Calculated properties

Q: What does r2SCAN+rVV10 give for a surface Zn atom (bonded to 3 O, and to C of the adsorbate; 0.3 Å above the adsorbate-free surface's top heavy atom; one of 2 alike) beside the adsorbed product of the step AlMe2* → AlMe* + Me* (earlier: AlMe3 monomer dissociates at its bond to Me) on clean (101̄0) surface of wurtzite ZnO (coverage 0.75 per nm²) (remark: the product may have lower forms)?
A: The distance from Zn to its nearest bonded O neighbour is 2.05 Å, the Zn-O bond length (max) is 2.18 Å and the bond length between surface Zn and adsorbate C is 1.95 Å.

Q: What does PBEsol ΔSCF on r2SCAN+rVV10 geometries give for an N atom (in a molecule with no bond to the surface; bonded to H and 2 Si) of intact adsorbed SiMe3(NHSiMe3) on uncovered (111) face of iridium (coverage 0.98 per nm²) (remark: not checked against measurements; at best metastable, as a reacted form is lower)?
A: The core-level N 1s binding-energy shift (relative to N bonded to H and 2 Si in gaseous SiMe3(NHSiMe3), after adding the adsorbate-free surface's work function) is -0.79 eV.